Computed values

Calculations on the recoil ejection of SH from the surface of MoS₂ monolayer after addition of H at an areal density of 1.4 per square nanometre (individual trajectory after a 3.371 eV surface-normal kick toward the vacuum on SH as a whole, linked to the slab by 3 S–Mo bonds, its S located 1.06 Å below the uppermost atom, 1.40 nm² cell at 0 K) with r2SCAN molecular dynamics yield a F_restoring on SH at t = 13.64 fs of 2.20 eV/Å, a F_restoring on SH at t = 26.84 fs of 1.69 eV/Å, a F_restoring on SH at t = 46.64 fs of 1.12 eV/Å, a F_restoring on SH at t = 71.46 fs of 0.59 eV/Å and a F_restoring on SH at t = 106.66 fs of 0.25 eV/Å.